Simulation summary

intermetallic PuGa (space group Pm-3m, No. 221) by r²SCAN+SOC (remark: doubtful: it includes the strain energy of another functional's geometry) → energy relative to the I4/mmm phase 79.32 meV/atom
Li4Zn3 (space group R-3m), started as C2/m by rMS-RPBEl (remark: doubtful: it includes the strain energy of another functional's geometry) → energy relative to the I4/mmm phase -54.77 meV/atom
rock salt tin(II) telluride (space group Fm-3m, No. 225) by RPA@r²SCAN → energy relative to the I4/mmm phase -64.64 meV/atom
intermetallic WZnAl2 (space group I-4m2, No. 119) by SCAN (remark: doubtful: it includes the strain energy of another functional's geometry) → energy relative to the I4/mmm phase 11.44 meV/atom
intermetallic Ni2AgPb (space group P4/mmm, No. 123) by hybrid DFT (HSE06) (remark: doubtful: it includes the strain energy of another functional's geometry) → energy relative to the I4/mmm phase 42.65 meV/atom
NaCl-type tin monoselenide by hybrid DFT (HSE06) (remark: doubtful: it includes the strain energy of another functional's geometry) → energy relative to the I4/mmm phase -25.60 meV/atom
calcium peroxide (space group Fm-3m, No. 225) by MACE-MPA-0 (machine-learned potential) → energy relative to the I4/mmm phase 401.1 meV/atom
intermetallic Ti2Ag3 (space group Cmcm, No. 63) by DFT (LDA) (remark: doubtful: it includes the strain energy of another functional's geometry) → energy relative to the I4/mmm phase -28.35 meV/atom
intermetallic Ir3Au (space group R-3m, No. 166) by DFT (LDA) (remark: doubtful: it includes the strain energy of another functional's geometry) → energy relative to the I4/mmm phase -170.2 meV/atom
intermetallic MgIrLi2 (space group P4/mmm, No. 123) by RPA@r²SCAN (remark: doubtful: it includes the strain energy of another functional's geometry) → energy relative to the I4/mmm phase 17.80 meV/atom
intermetallic Ag2Cu5 (space group R-3m, No. 166) by BEEF-vdW (remark: doubtful: it includes the strain energy of another functional's geometry) → energy relative to the I4/mmm phase 36.59 meV/atom
intermetallic AgCu8 (space group P-31m, No. 162) by DFT-PBEsol → energy relative to the I4/mmm phase 7.64 meV/atom
CaC2 (space group P-1), started as P-1 (form 2) by DFT (r2SCAN) (remark: doubtful: it includes the strain energy of another functional's geometry) → energy relative to the I4/mmm phase 3.79 meV/atom
intermetallic La3Au2 (space group P4/mbm, No. 127) by LDA (VWN) (remark: doubtful: it includes the strain energy of another functional's geometry) → energy relative to the I4/mmm phase -28.04 meV/atom
fcc indium by WC (remark: doubtful: it includes the strain energy of another functional's geometry) → energy relative to the I4/mmm phase -0.050 meV/atom